Formula, Space group, Functional, Shear modulus [GPa], Young modulus [GPa], Poisson's ratio, D_calc [g/cm³], Inverse volume compressibility [GPa], Universal anisotropy, experiment
corundum-type In2O3, R-3c, r2SCAN, 68.5, 182, 0.33, 7.23, 173, 0.14, "density = 7.311 g/cm³ (hexagonal), bulk modulus = 215.1 GPa (hexagonal); In2O3 (phase not stated): Young's modulus = 160.03 GPa (film, 298 K, crystallised by plasma bombardment at -800 V bias, on glass, 30 nm indentation depth, nanoindentation)"
cobalt nickel silicide CoNiSi₄, P4/mmm, r2SCAN, 87.7, 228, 0.30, 5.03, 189, 0.75, -
C28H34, P-1, r2SCAN+rVV10, 4.1, 11.1, 0.34, 1.18, 10.3, 12, -
Ni2AuZn8, C2/m, r2SCAN, 35.7, 97.6, 0.37, 9.44, 123, 4.0, -
Ni₃Rh₂ intermetallic, Immm, r2SCAN, 106, 275, 0.30, 10.5, 228, 0.70, -
MgTiRuRh intermetallic, F4̄3m, r2SCAN, 80.3, 210, 0.31, 7.92, 180, 0.05, -
Sr₂Ca₃Mg₃ intermetallic, Immm, r2SCAN, 10.6, 26.7, 0.27, 2.06, 19.0, 2.5, -
Ca2Fe3O8, P-1, r2SCAN+U, 49.3, 131, 0.32, 4.05, 122, 0.76, -